{"compound": "K2CuMnF6", "space_group": "Cmmm", "method": "r2SCAN+U", "density [g/cm³]": 3.73, "energy above competing phases [meV/atom]": 7}
{"compound": "NiMn(CN)4", "space_group": "Immm", "method": "r2SCAN meta-GGA", "density [g/cm³]": 2.32, "energy above competing phases [meV/atom]": 249, "cohesive energy [eV/atom]": 5.63}
{"compound": "Re4Os5Pd", "space_group": "Cm", "system": "treated as non-magnetic", "method": "r2SCAN meta-GGA", "density [g/cm³]": 20.93, "cohesive energy [eV/atom]": 7.51, "states at Fermi level [per eV per atom]": 0.614}
{"compound": "SrCa2N", "space_group": "Imma", "method": "r2SCAN meta-GGA", "density [g/cm³]": 2.54, "energy above competing phases [meV/atom]": 223, "cohesive energy [eV/atom]": 3.14}
{"compound": "Ni3GeP2", "space_group": "Cmc21", "method": "r2SCAN meta-GGA", "density [g/cm³]": 6.75, "energy above competing phases [meV/atom]": 31, "cohesive energy [eV/atom]": 4.49, "states at Fermi level [per eV per atom]": 0.36}
{"compound": "Tm4SeS5", "space_group": "P1", "method": "r2SCAN meta-GGA", "density [g/cm³]": 5.95}
{"compound": "Fe2Al3Si", "space_group": "Fd-3m", "method": "r2SCAN meta-GGA", "density [g/cm³]": 4.75, "energy above competing phases [meV/atom]": 8, "cohesive energy [eV/atom]": 4.38, "states at Fermi level [per eV per atom]": 0.32}
{"compound": "Mg3Ru", "space_group": "Pm-3m", "method": "r2SCAN meta-GGA", "density [g/cm³]": 4.08, "cohesive energy [eV/atom]": 2.81, "states at Fermi level [per eV per atom]": 0.55}
{"compound": "Na5Co7F24", "space_group": "P-1", "method": "r2SCAN+U", "density [g/cm³]": 3.70, "energy above competing phases [meV/atom]": 7}
{"compound": "RbNa2ScF6", "space_group": "P21", "method": "r2SCAN meta-GGA", "density [g/cm³]": 3.30, "energy above competing phases [meV/atom]": 34, "cohesive energy [eV/atom]": 4.74}
{"compound": "Na23Tb3Mn10O36", "space_group": "P1", "method": "r2SCAN+U", "density [g/cm³]": 4.52, "energy above competing phases [meV/atom]": 43}
{"compound": "scheelite-type CaMoO4", "space_group": "I41/a", "method": "r2SCAN meta-GGA", "density [g/cm³]": 4.27, "cohesive energy [eV/atom]": 5.93, "measured": "density = 4.256 g/cm³ (powellite (scheelite type), 298 K, X-ray density, X-ray diffraction)"}
{"compound": "NiOsB", "space_group": "Pnma", "method": "r2SCAN meta-GGA", "density [g/cm³]": 14.41, "energy above competing phases [meV/atom]": 148, "cohesive energy [eV/atom]": 6.41, "states at Fermi level [per eV per atom]": 0.52}
{"compound": "Hf5Sn2Se12", "space_group": "R-3m", "method": "r2SCAN+rVV10", "density [g/cm³]": 6.88, "energy above competing phases [meV/atom]": 27, "cohesive energy [eV/atom]": 5.12}
{"compound": "Li6Pt3Sn", "space_group": "R3m", "method": "r2SCAN meta-GGA", "density [g/cm³]": 8.47, "energy above competing phases [meV/atom]": 26, "cohesive energy [eV/atom]": 3.56, "states at Fermi level [per eV per atom]": 0.30}
{"compound": "SrTeO3", "space_group": "R3m", "method": "r2SCAN meta-GGA", "density [g/cm³]": 4.77, "energy above competing phases [meV/atom]": 201, "cohesive energy [eV/atom]": 4.42, "measured": "SrTeO3 (phase not stated): density = 4.82 g/cm³"}
{"compound": "LaGe2", "space_group": "Fd-3m", "method": "DFT (PBE)", "density [g/cm³]": 6.92, "energy above competing phases [meV/atom]": 222, "cohesive energy [eV/atom]": 4.37, "states at Fermi level [per eV per atom]": 0.70, "measured": "LaGe2 (α-ThSi2 type, I41/amd): density = 7.059 g/cm³ (pycnometric)"}
{"compound": "VMoOsB6", "space_group": "P3m1", "system": "no spin", "method": "r2SCAN meta-GGA", "density [g/cm³]": 8.46, "cohesive energy [eV/atom]": 6.64, "states at Fermi level [per eV per atom]": 0.25}
{"compound": "Na3SrNbO5", "space_group": "C2/m", "method": "r2SCAN+rVV10", "density [g/cm³]": 3.90, "energy above competing phases [meV/atom]": 41, "cohesive energy [eV/atom]": 5.18}
{"compound": "CaMnN", "space_group": "P42/mmc", "method": "r2SCAN meta-GGA", "density [g/cm³]": 3.74, "energy above competing phases [meV/atom]": 12, "cohesive energy [eV/atom]": 4.17, "states at Fermi level [per eV per atom]": 0.13}
{"compound": "CsCoO2", "space_group": "I41/amd", "method": "r2SCAN+U", "density [g/cm³]": 4.97}
{"compound": "KCaGeSe3", "space_group": "Cm", "method": "DFT (PBE)", "density [g/cm³]": 3.48, "cohesive energy [eV/atom]": 3.56}
{"compound": "orthorhombic CaVO3", "space_group": "Pnma", "method": "r2SCAN+U", "density [g/cm³]": 4.29, "energy above competing phases [meV/atom]": -3, "measured": "density = 4.291 g/cm³ (perovskite type, X-ray cell volume)"}
{"compound": "Rh2Ge", "space_group": "I4/mmm", "method": "r2SCAN meta-GGA", "density [g/cm³]": 11.11, "cohesive energy [eV/atom]": 5.23, "states at Fermi level [per eV per atom]": 0.655, "measured": "Rh2Ge (Pnma): density = 11.2 g/cm³ (calculated from X-ray cell)"}